Calculated properties

Within PBEsol, harmonic, Au3Cd5 (I4/mcm) (element: Au) is found to have a root-mean-square displacement of Au along one axis at 298 K by PBEsol of 0.126 Å.